SnMo3Se8, freestanding sheet
functional: vdW-DF-C09
remark: doubtful
work function: 5.33 eV

TiSeTe, sheet
functional: DFT (r2SCAN)
remark: doubtful
work function: 4.95 eV

SnZrSe3Te, freestanding sheet, +3% biaxial strain in its plane
functional: PBE+SOC
remark: doubtful
work function: 5.51 eV

CrFeO4, freestanding sheet, +1.5% uniaxial strain in its plane, at right angles to a shortest lattice vector
functional: DFT (PBEsol)
work function: 7.04 eV

TaSe2, freestanding sheet, on the lattice of TaS2
functional: DFT (PBE)
work function: 5.24 eV

Sb2TaNbSe8, freestanding sheet
functional: DFT (PBE)
work function: 5.11 eV

CuO, freestanding sheet, on the lattice of SnO
functional: WC
work function: 4.81 eV

MoNbS3Se, freestanding sheet, +1.5% uniaxial strain along a shortest lattice vector
functional: DFT (PBE)
remark: doubtful
work function: 5.98 eV